{"formula": "amorphous indium gallium oxide with an atomic In:Ga ratio of 1:2", "case": "In atom (with a share of the trapped electrons; neighbours O at 2.12, 2.19 and 2.28 Å; H at 2.18 Å; nearest metal In at 2.87 Å; 2.06 Å from the defect) at an O vacancy holding one H (charge -1; as H on metal; the missing O was bonded to 1 In and 2 Ga; nearest metals Ga at 1.8 Å, In at 2.1 Å, Ga at 2.4 Å, In at 3.0 Å and Ga at 3.6 Å)", "xc": "LAK on r2SCAN geometries", "remark": "such values missed their lab check, which had only other elements; a learned potential made the glass; it may ionize in a larger cell; metals trap two of the electrons, and in HSE06 such forms are almost never as stable as charge +1", "C_Q(¹¹⁵In) [MHz]": -340, "quadrupole asymmetry parameter η": 0.33}
{"formula": "shorted capacitor of polar (Pca21) Hf0.5Zr0.5O2 (001) on Ti-ended TiN(111) and under Mo(110)", "case": "8 cation planes thick, ordered alloy, rock-salt TiN and bcc Mo strained to fit the film, abrupt single-domain model, polarization counted from cubic fluorite", "xc": "LDA on r2SCAN+rVV10 geometries", "remark": "not checked against measurements", "shift in the average of the top and bottom electron barriers on switching the polarization from down to up [eV]": 0.33, "Eup − E_down per unit area [J/m^2]": -0.40}
{"formula": "gaseous YEt(OH)", "case": "name: ethyl(hydroxo)yttrium", "xc": "ωB97M-V//ωB97X-D3(BJ)", "remark": "not checked against measurements", "adiabatic IP (cation undergoes rearrangement) [eV]": 5.25}
{"formula": "hafnon (HfSiO₄)", "case": "nickel-for-hafnium substitution, charge 0, spin 1, about C1 symmetry, nucleus: Ni with 6 O at 2.02 to 2.21 Å, part of the defect and with the most spin", "xc": "r2SCAN on HSE06 geometries", "net spin within the atom's Voronoi cell [electrons]": 1.731}
{"formula": "sapphire (Al₂O₃)", "case": "silicon-for-aluminum substitution paired with a lanthanum-for-aluminum substitution, charge -1, atom: Si with 3 O at 1.69 to 1.72 Å, part of the defect", "xc": "PBEsol ΔSCF on r2SCAN geometries", "remark": "such values missed their lab check; the frozen core may make Si's shifts 10 to 20% too large", "Si 2p XPS chemical shift vs. Si on the Al site (q = +1) [eV]": -3.33}
{"formula": "OH-terminated amorphous SiO₂ (4.1 OH nm⁻²)", "case": "band of the O-H stretch of hydrogen-bonded OH bonded to Si (the lower in wavenumber of 2 such; one mode per cell) at the reacting site before the step O-H* + O-Hf(OH)3* → (O)2Hf(OH)2* + H2O (earlier: HfCl4 binds at O-H and loses Cl as HCl, then H2O replaces the grafted group's Cl with OH, releasing HCl (three times)), simulation cell of 1.5 nm²", "xc": "r2SCAN+rVV10", "remark": "such values missed their lab check in r2SCAN+rVV10; one small patch, and a learned potential made the glass", "ω_harm [cm⁻¹]": 3127, "vibrational wavenumber in the harmonic approximation with hydrogen exchanged for deuterium [cm⁻¹]": 2286}
{"formula": "TiSi2", "sg": "Fddd", "case": "Ca migration by the vacancy mechanism, on Si's site, paired with a vacancy of Si, axes a < b < c", "xc": "optB86b-vdW on r2SCAN geometries", "remark": "the same calculation in r2SCAN missed its lab check", "activation energy of diffusion at a fixed vacancy concentration [eV]": 0.34}
{"formula": "cubic diamond (C)", "case": "interstitial zinc atom", "xc": "HSE06", "dNN(Zn–C) at q = +2 [Å]": 1.73, "dNN(Zn–C) at q = 0 [Å]": 1.71, "dNN(Zn–C) at q = -1 [Å]": 1.75, "dNN(Zn–C) at q = -2 [Å]": 1.76}
{"formula": "a free-standing (010) film of 6 cation layers cut from non-polar orthorhombic (Pbcn) HfO2", "case": "indexed on a 4.9 × 5.7 × 5.2 Å cell, with 1 H2O taken up on each face per 25 Å² cell", "xc": "r2SCAN+rVV10", "remark": "not checked against measurements; it may have no barrier to the lower form; sensitive to the arrangement of H; only metastable; the k-mesh can miss a band edge", "ionisation energy (mean of both faces) [eV]": 7.10, "electron affinity averaged over both surfaces [eV]": 1.89, "calculated bandgap energy (counting any surface states) [eV]": 5.21}
{"formula": "NbSi2", "sg": "P6222", "case": "free-standing 1.18 nm diameter [2-1-10] nanowire, 36 atoms per repeat, as Nb12Si24", "xc": "r2SCAN", "remark": "this method missed its lab check on elements' work functions; partly reconstructed from the ideal cut; magnetic here, unlike the bulk, perhaps spuriously", "work function [eV]": 4.20}
{"formula": "CoSi₂", "sg": "Fm3̄m, cubic", "case": "cleavage fracture on a (111) plane decorated with Cu_Co substitutional defects, fluorite-type structure, 2.05 Cu per nm² (1 per 4 primitive surface cells), charge-neutral cell, cleaved between atomic planes 1.53 Å apart, Si-terminated on both sides", "xc": "PBEsol on rescaled r2SCAN geometries", "remark": "not checked against measurements", "change in work of separation per Cu solute atom vs. the undoped crystal, without surface relaxation [eV]": -0.44, "peak cohesive stress in unrelaxed cleavage, approximated by the stress at r2SCAN's peak-stress opening [GPa]": 28.5, "relative change in peak traction compared with the pure crystal, estimated at the r2SCAN peak opening [%]": -2.1}
{"formula": "amorphous Ga-Zn oxide (Ga:Zn = 1:5)", "case": "Ga atom (bonded to 4 O at 1.83 to 1.86 Å) (the lower in coupling of 2 such), defect-free, quenched sample 4", "xc": "LAK on r2SCAN geometries", "remark": "such values missed their lab check; a learned potential made the glass", "gallium-71 quadrupolar coupling C_Q [MHz]": -16.8}
{"formula": "wurtzite GaN", "case": "nitrogen vacancy paired with a scandium-for-gallium substitution, charge -1, spin 1, about Cs symmetry, nucleus: N with 4 Ga at 1.94 to 1.99 Å, 4.33 Å from the atom with the most spin, mean of 2 alike", "xc": "HSE06", "remark": "the ground state is unsure", "p contribution to the site's PAW-sphere spin magnetisation [electrons]": 0.021}
{"formula": "reaction Rh(MeCp)(chd)* → Rh(cyclo[CH2CHCHCHCHCH])(MeCp)* + H* on Rh(111) precovered with 7.6 O per nm²", "case": "1.57 nm² cell, chd: 1,3-cyclohexadiene", "xc": "r2SCAN+rVV10//rev-vdW-DF2", "remark": "the same calculation in rev-vdW-DF2 missed its lab check on clean surfaces' barriers; includes a transfer of charge that depends on the cell, and is probably overstated; the layer has a lower arrangement that the search missed; the layer rearranges into a higher form than its reference, and a lower one may exist; the search may have missed a lower arrangement of the layer; the slab's lower magnetic state isn't used", "activation barrier relative to the adsorbed reactant [eV]": 0.57}
{"formula": "the reaction Sc(MeCp)3* → Sc(cyclo[C(CH2)CHCHCHCH])(MeCp)2* + H* on Al/Sc-terminated Al3Sc(111) precovered with 3.4 C2H5 per nm²", "case": "2.03 nm² cell", "xc": "r2SCAN+rVV10//rev-vdW-DF2", "remark": "the same calculation in rev-vdW-DF2 missed its lab check on clean surfaces' barriers; the surface itself rearranges; the layer rearranges into a higher form than its reference, and a lower one may exist", "activation barrier relative to the adsorbed reactant [eV]": 1.09, "ETS(covered) − ETS(clean), both relative to the gas phase [eV]": 0.80}
{"formula": "gaseous Mo(NCMe)2⁻", "case": "quartet, anion of: bis(acetonitrile)molybdenum", "xc": "PBE0-D3(BJ)//ωB97X-D3(BJ)", "doublet–quartet electronic energy gap (ED − EQ) [eV]": 0.28}